First-principles data

InGa5Te5Se, sheet, +1.5% biaxial strain in its plane by r2SCAN (remark: doubtful) → ionisation energy 5.6 eV